First-principles data

Within r2SCAN+rVV10, Cs2P3 (space group Fmmm) is found to have a gap slope with pressure of -40.3 meV/GPa, a calculated gap slope with log volume of 0.70 eV, a calculated least direct gap slope with log volume of 0.70 eV and a hydrostatic bulk modulus of 17.4 GPa. hexagonal Cu₃BrCl₃ (space group P6₃/m, no. 176) was studied in r2SCAN+rVV10, where its formation energy equals -0.61 eV/atom. Within r²SCAN, triclinic BaSrYNbO₆ (space group P1̄, no. 2) is found to have a quadrupole coupling size (Sr) of 50.4 MHz and a highest NQR line (Sr) of 8.29 MHz. Within r²SCAN, hexagonal V₄GaSnC₂ (space group P6̄m2, no. 187) (remark: metallic, and in good metals electrons carry most of the heat) is found to have a bulk over shear modulus of 1.56, a longitudinal sound speed of 6.67 km/s, a transverse sound speed of 3.92 km/s, a mean sound speed of 4.34 km/s, a Debye temperature of 556 K and a minimum lattice thermal conductivity of 1.5 W/(m K). Within r²SCAN, trigonal Ni₂Al₂Si (space group P3̄m1, no. 164) is found to have an interband ε2 (0.5 eV) of 11, an interband ε2 (0.75 eV) of 13, an interband ε2 (1 eV) of 13, an interband ε2 (1.25 eV) of 13, an interband ε2 (1.5 eV) of 13 and an interband ε2 (2 eV) of 16. Y3Pt4Ga4 (space group Immm) was studied in r²SCAN, where its nearest neighbours (Pt–Ga) equals 2.56 Å, its nearest neighbours (Y–Pt) equals 2.96 Å and its nearest neighbours (Y–Ga) equals 3.05 Å. Within r²SCAN, tetragonal CdZrWO₆ (space group P4₂nm, no. 102) is found to have a mean Bader charge (Cd) of 1.40 e, a mean Bader charge (Zr) of 2.71 e, a mean Bader charge (W) of 3.19 e and a mean Bader charge (O) of -1.22 e. Within r2SCAN+rVV10, rhombohedral La₈Sb₃Te₄S (space group R3̄m, no. 166) is found to have a mean Bader basin volume (La) of 24.5 Å³, a mean Bader basin volume (Sb) of 43.0 Å³, a mean Bader basin volume (Te) of 43.2 Å³ and a mean Bader basin volume (S) of 31.9 Å³. Within r2SCAN+rVV10, monoclinic Rb₅NpS₆ (space group C2/m, no. 12) is found to have a band centre from the valence band top (filled shells, S 3p) of -1.33 eV. AgAs15 (space group P-1) was studied in r2SCAN+rVV10, where its volume equals 24.2 Å³/atom. Within r²SCAN, tetragonal Sc₄Co₃Au (space group P4/mmm, no. 123) is found to have a magnetic moment of 0.00 μB/atom. Within r²SCAN, tetragonal Ca₂RhPd₃Sn₄ (space group P4̄m2, no. 115) is found to have a states at Fermi level with spin-orbit coupling of 0.50 per eV per atom.